First-principles data

crystal; case; functional; remark; log10(equilibrium coverage) of the molecularly adsorbed species at 250 °C, as a fraction of sites and with reactions neglected
amorphous HfO2 (6.7 OH per nm²) that has undergone O-H* + MoOF4 → O-MoOF3* + HF; H2 adsorbed, 1.19 nm² cell, gas at 10 Pa; transition-state theory on HSE06-D3(BJ)//r2SCAN+rVV10; "not checked against measurements; one patch of a glass that a learned potential made; the precursor's own reaction is doubtful"; -7.6